DFT results

Compound & Symmetry & Theory & Compression modulus [GPa] \\
\hline
SrAg2Ta2O7 & I4/mmm & r²SCAN+rVV10 & 167 \\